Crystal	Case	Method	Peak restoring force on Mo [eV/Å]	Outward normal displacement of Mo at peak force [Å]	Ejection angle from the surface normal as the Mo clears the surface [degrees]	Lateral kinetic energy of the Mo atom as it clears the surface [eV]	Substrate kinetic energy as the molybdenum atom escapes from the surface [eV]	max atomic displacement (slab atoms, at the time of Mo escape) [Å]
pristine Mo(100) after an uptake of 10.1 F atoms nm⁻²	recoil ejection of Mo from the surface, Mo launched straight out along the surface normal, E_recoil = 9.609 eV, 9×Mo-Mo + 2×Mo-F bonds, 1.43 Å under the highest atom, A = 0.79 nm², T = 0 K, one run	r²SCAN molecular dynamics	6.40	0.49	0	0.00	0.62	0.35